Crystal; Space group; Method; Refractive index n (λ → ∞); ion-clamped dielectric constant; Refractive index at a wavelength of 589 nm; Zero-frequency electronic birefringence Δn(0); Birefringence at 589 nm; Abbe no.
monoclinic C8H4O4Zn; P2_1/c, monoclinic; r²SCAN+rVV10 shifted to the HSE06 gap; 1.78; 3.16; 1.82; 0.194; 0.211; 25